Computed values

Within r²SCAN, a Si interstitial in elemental silicon (Si) (charge -1, C2v symmetry, atom: the defect's Si, with 5 Si as neighbours) is found to have a largest principal self-force constant with all other atoms frozen of 14.9 eV/Å², a self-force constant along the middle principal axis with the rest of the lattice frozen of 6.20 eV/Å² and a smallest eigenvalue of the on-site force-constant matrix with all other atoms held fixed of 4.87 eV/Å².

The O–H complex (O_i–H_i) in 4H-carborundum (4H polytype, charge +1, Cs symmetry, atom: the defect's H, with 1 C as neighbours) was studied in r²SCAN, where its largest principal self-force constant with all other atoms frozen equals 32.0 eV/Å², its self-force constant along the middle principal axis with the rest of the lattice frozen equals 8.18 eV/Å², its smallest eigenvalue of the on-site force-constant matrix with all other atoms held fixed equals 3.98 eV/Å² and its harmonic ZPE(H) − ZPE(D) equals 97 meV.